First-principles data

At the PBEsol level, tetragonal AgFrHgS2 (space group I-4m2, no. 119) shows a GH of 9.19 GPa, a Young's modulus (Voigt–Reuss–Hill average) of 25.11 GPa, an elastic stiffness c11 of 66.88 GPa, an elastic stiffness c12 of 15.73 GPa and an elastic stiffness c13 of 20.30 GPa.
According to SevenNet-0 (machine-learned potential), hexagonal AlAuNiZr (space group P-6m2, no. 187) has a GH of 31.57 GPa, a Young's modulus (Voigt–Reuss–Hill average) of 88.35 GPa, an elastic stiffness c11 of 185.8 GPa, an elastic stiffness c12 of 133.9 GPa, an elastic stiffness c13 of 116.5 GPa and an elastic stiffness c33 of 207.1 GPa.
At the PET-OMAD-S (machine-learned potential) level, trigonal CsI6ScSr (space group P312, no. 149) shows a GH of 2.23 GPa, a Young's modulus (Voigt–Reuss–Hill average) of 6.18 GPa, an elastic stiffness c11 of 13.75 GPa, an elastic stiffness c12 of 9.37 GPa, an elastic stiffness c13 of 5.09 GPa and an elastic stiffness c33 of 15.09 GPa.
According to r²SCAN, tetragonal LuSbTe (space group I4/mmm, no. 139) has a GH of 35.90 GPa, a Young's modulus (Voigt–Reuss–Hill average) of 91.42 GPa, an elastic stiffness c11 of 122.2 GPa, an elastic stiffness c12 of 65.61 GPa, an elastic stiffness c13 of 27.81 GPa and an elastic stiffness c33 of 122.4 GPa.
According to SevenNet-0 (machine-learned potential), rhombohedral Ag2BaSn (space group R-3m, no. 166) has a GH of 13.41 GPa, a Young's modulus (Voigt–Reuss–Hill average) of 35.81 GPa, an elastic stiffness c11 of 66.36 GPa, an elastic stiffness c12 of 34.80 GPa, an elastic stiffness c13 of 21.41 GPa and an elastic stiffness c33 of 47.75 GPa.
According to MACE-MPA-0 (machine-learned potential), trigonal CN4Ta4V (space group P3m1, no. 156) has a GH of 122.6 GPa, a Young's modulus (Voigt–Reuss–Hill average) of 328.2 GPa, an elastic stiffness c11 of 579.8 GPa, an elastic stiffness c12 of 240.7 GPa, an elastic stiffness c13 of 200.8 GPa and an elastic stiffness c33 of 607.6 GPa.
At the MACE-MPA-0 (machine-learned potential) level, Nb8AsP7 (space group Cmm2) shows a GH of 106.3 GPa, a Young's modulus (Voigt–Reuss–Hill average) of 271.6 GPa, a Poisson's ratio νH in the Hill approximation of 0.277, a polycrystalline P-wave velocity of 7.116 km/s, a S-wave velocity of the polycrystalline material of 3.952 km/s and a Debye temperature from elastic constants of 522.5 K.
According to EAM (force field), orthorhombic MoPd3 (space group Pmmn, no. 59) has a GH of 34.54 GPa, a Young's modulus (Voigt–Reuss–Hill average) of 96.32 GPa, a Poisson's ratio νH in the Hill approximation of 0.394, a polycrystalline P-wave velocity of 4.235 km/s, a S-wave velocity of the polycrystalline material of 1.770 km/s and a Debye temperature from elastic constants of 238.4 K.
According to PET-OMat-S (machine-learned potential), rhombohedral As2In5N3 (space group R3m, no. 160) has a GH of 26.69 GPa, a Young's modulus (Voigt–Reuss–Hill average) of 71.41 GPa, an elastic stiffness c11 of 106.2 GPa, an elastic stiffness c12 of 55.56 GPa, an elastic stiffness c13 of 49.51 GPa and an elastic stiffness c33 of 143.1 GPa.
At the PBEsol level, cubic Ga4MgO8Zn (space group F-43m, no. 216) shows a GH of 79.43 GPa, a Young's modulus (Voigt–Reuss–Hill average) of 207.9 GPa, a largest normal-mode wavenumber at the simulation cell's Brillouin-zone center of 681.4 1/cm, a ΔH_mix relative to ZnGa2O4 (Fd-3m) and MgGa2O4 (Fd-3m) of -1.654 meV per atom, a Poisson's ratio νH in the Hill approximation of 0.309 and a polycrystalline P-wave velocity of 7.133 km/s.
According to PET-OMAD-S (machine-learned potential), rhombohedral CdHg2S5Zn2 (space group R3m, no. 160) has a GH of 20.13 GPa, a Young's modulus (Voigt–Reuss–Hill average) of 54.61 GPa, an elastic stiffness c11 of 86.02 GPa, an elastic stiffness c12 of 49.04 GPa, an elastic stiffness c13 of 46.51 GPa and an elastic stiffness c33 of 118.5 GPa.
At the PET-OMAD-S+D3(BJ) (machine-learned potential) level, monoclinic Be4KLi2NaP4 (space group C2/m, no. 12) shows a GH of 45.19 GPa, a Young's modulus (Voigt–Reuss–Hill average) of 107.5 GPa, a largest normal-mode wavenumber at the simulation cell's Brillouin-zone center of 696.9 1/cm, a ΔH_mix relative to NaLiBe2P2 (P-3m1) and KLiBe2P2 (P-3m1) of 11.29 meV per atom, a Poisson's ratio νH in the Hill approximation of 0.189 and a polycrystalline P-wave velocity of 7.386 km/s.
At the PET-OMAD-S (machine-learned potential) level, trigonal B3P2Sb (space group P3m1, no. 156) shows a GH of 102.9 GPa, a Young's modulus (Voigt–Reuss–Hill average) of 247.0 GPa, an elastic stiffness c11 of 284.7 GPa, an elastic stiffness c12 of 69.55 GPa, an elastic stiffness c13 of 51.12 GPa and an elastic stiffness c33 of 323.9 GPa.
According to MACE-MPA-0 (machine-learned potential), cubic GeOSc3 (space group Pm-3m, no. 221) has a GH of 40.59 GPa, a Young's modulus (Voigt–Reuss–Hill average) of 105.5 GPa, an elastic stiffness c11 of 138.8 GPa, an elastic stiffness c12 of 62.52 GPa, an elastic stiffness c44 of 42.30 GPa and a Poisson's ratio νH in the Hill approximation of 0.300.
At the SevenNet-l3i5 (machine-learned potential) level, tetragonal GaInScZr (space group P4mm, no. 99) (remark: doubtful: it relaxed to a cell whose proportions differ from the given one's by over 8%) shows a GH of 22.36 GPa, a Young's modulus (Voigt–Reuss–Hill average) of 61.59 GPa, an elastic stiffness c11 of 114.5 GPa, an elastic stiffness c12 of 69.92 GPa, an elastic stiffness c13 of 73.18 GPa and an elastic stiffness c33 of 94.16 GPa.
At the PET-OMAD-S (machine-learned potential) level, MgZnCdSe2Te (space group P1) shows a GH of 16.40 GPa, a Young's modulus (Voigt–Reuss–Hill average) of 44.13 GPa, a largest normal-mode wavenumber at the simulation cell's Brillouin-zone center of 278.6 1/cm, a ΔH_mix relative to MgZn2Se2Te (Cm) and MgCd2Se2Te (Cm) of 1.429 meV per atom, a Poisson's ratio νH in the Hill approximation of 0.345 and a polycrystalline P-wave velocity of 3.752 km/s.